vdW-DF2 run on VFe₅Pd₂ [I4/mmm] (remark: doubtful) finished: electronic DOS in a window of about ±0.4 eV centered on the Fermi energy = 0.964 states/eV per atom, spin polarization near E_F = -40.96 %, maximum spin magnetic moment on a single atom = 2.201 μB